HSE06 hybrid DFT run on cubic spinel Ga2ZnO4 finished: n-type Fermi surface complexity factor N_v*K* from HSE06 = 1, minimum eigenvalue of the electron effective mass tensor at the HSE06 level = 0.28 m₀, largest principal electron effective mass (HSE06) = 0.28 m₀, assured electron complexity factor (HSE06) = 1, assured m*_DOS,e (HSE06) = 0.28 m₀, minimum direct CB1–CB2 splitting near the CBM (HSE06, up to 5 eV) = 3.58 eV
HSE06 hybrid DFT run on monoclinic TaSb3O7 (space group P2_1) finished: n-type Fermi surface complexity factor N_v*K* from HSE06 = 1.1, minimum eigenvalue of the electron effective mass tensor at the HSE06 level = 0.52 m₀, largest principal electron effective mass (HSE06) = 1.51 m₀, minimum vertical separation between the two lowest conduction bands near the CBM (HSE06) = 0.22 eV, assured electron complexity factor (HSE06) = 1.1, assured m*_DOS,e (HSE06) = 0.79 m₀
HSE06 hybrid DFT run on trigonal HfNdSbO6 (space group P312) (remark: without spin-orbit coupling) finished: n-type Fermi surface complexity factor N_v*K* from HSE06 = 1, minimum eigenvalue of the electron effective mass tensor at the HSE06 level = 0.44 m₀, largest principal electron effective mass (HSE06) = 0.63 m₀, minimum vertical separation between the two lowest conduction bands near the CBM (HSE06) = 2.43 eV, assured electron complexity factor (HSE06) = 1, assured m*_DOS,e (HSE06) = 0.48 m₀
HSE06 hybrid DFT run on CaBiO3 (space group P21/c) finished: n-type Fermi surface complexity factor N_v*K* from HSE06 = 1, minimum eigenvalue of the electron effective mass tensor at the HSE06 level = 0.46 m₀, largest principal electron effective mass (HSE06) = 0.99 m₀, minimum vertical separation between the two lowest conduction bands near the CBM (HSE06) = 0.14 eV, assured electron complexity factor (HSE06) = 1, assured m*_DOS,e (HSE06) = 0.59 m₀
HSE06 hybrid DFT run on olivine-type Cd2GeO4 finished: n-type Fermi surface complexity factor N_v*K* from HSE06 = 1, minimum eigenvalue of the electron effective mass tensor at the HSE06 level = 0.27 m₀, largest principal electron effective mass (HSE06) = 0.30 m₀, minimum vertical separation between the two lowest conduction bands near the CBM (HSE06) = 1.8 eV, assured electron complexity factor (HSE06) = 1, assured m*_DOS,e (HSE06) = 0.28 m₀
HSE06 hybrid DFT run on trigonal SrAs2O6 (space group P-31m) finished: n-type Fermi surface complexity factor N_v*K* from HSE06 = 1, minimum eigenvalue of the electron effective mass tensor at the HSE06 level = 0.41 m₀, largest principal electron effective mass (HSE06) = 0.60 m₀, minimum vertical separation between the two lowest conduction bands near the CBM (HSE06) = 1.91 eV, assured electron complexity factor (HSE06) = 1, assured m*_DOS,e (HSE06) = 0.46 m₀
HSE06 hybrid DFT run on CaTaO2N (space group Pmc21) finished: n-type Fermi surface complexity factor N_v*K* from HSE06 = 0.9, minimum eigenvalue of the electron effective mass tensor at the HSE06 level = 0.79 m₀, largest principal electron effective mass (HSE06) = 0.87 m₀, minimum vertical separation between the two lowest conduction bands near the CBM (HSE06) = 0.16 eV, assured electron complexity factor (HSE06) = 0.9, assured m*_DOS,e (HSE06) = 0.76 m₀
HSE06 hybrid DFT run on hexagonal barium indium aluminum oxide (Ba2InAlO5) (space group P6_3/mmc) finished: n-type Fermi surface complexity factor N_v*K* from HSE06 = 1, minimum eigenvalue of the electron effective mass tensor at the HSE06 level = 0.47 m₀, largest principal electron effective mass (HSE06) = 0.48 m₀, minimum vertical separation between the two lowest conduction bands near the CBM (HSE06) = 0.19 eV, assured electron complexity factor (HSE06) = 1, assured m*_DOS,e (HSE06) = 0.46 m₀